GeH(OH)₂-SiH₃ cluster model of SiGe at the first transition state of germanium–silicon bond scission by NH₂O⁻ in water, 3 further explicit waters, etchant at 1 mol/L, associative path; at this point: Ge-O forms and H transfer
functional: ωB97M-V/SMD//B3LYP-D4
Ge–Si(leaving group) Wiberg bond index: 0.94
q_IAO(central Ge): 1.00 e
leaving-silicon IAO charge: 0.41 e
bond order (Wiberg) of the nascent Ge–O bond: 0.11